Simulation summary

A (001) film of AgCl (about 8 Å thick, with Na for the outermost Ag) was studied in r2SCAN meta-GGA, where its electron affinity equals 2.52 eV.
Np₄AsP₃ in Im3̄m was studied in AM05 (remark: doubtful: it includes the strain energy of another functional's geometry), where its formation enthalpy equals -0.43 eV per atom.
The (110) surface of Pb3Sn3SeTe5 in P2/m (11.6 Å film) was studied in mBEEF, where its ionization energy equals 4.62 eV.
Within HSE06 hybrid DFT, a Bi atom occupying a Pd lattice site (site 2 of 2) in Ba₂CaPd₃O₆ in Fmmm (1 in 6) is found to have a lattice constant a of 9.129 Å, a lattice parameter b of 11.75 Å, a unit-cell edge length c of 15.11 Å, a ⟨d⟩ from the doped site to its 4 NNs of 2.337 Å and an atomic volume change ΔΩ/Ω0 of 7.072 %.